Computed values

[r²SCAN shifted to the HSE06 gap] CaZrO₃ (space group Pbam, orthorhombic): n(0) = 1.98, high-frequency dielectric constant ε∞ = 3.94, RI at 589 nm = 2.02, birefringence Δn at long wavelengths = 0.017, Δn(589 nm) = 0.017, Abbe number = 38; vs measured: CaZrO3 (orthorhombic perovskite, Pnma): refractive index = 2.05 (at 589 nm, least principal value)